Computed values

DFT-PBEsol gives the (110) surface of L10 CoNi (P4/mmm) (8.6 Å film) an average nearest-neighbor distance of 2.395 angstrom, a distance between the top and bottom atomic planes of the slab of 6.804 angstrom and a shortest interatomic contact of 2.376 angstrom.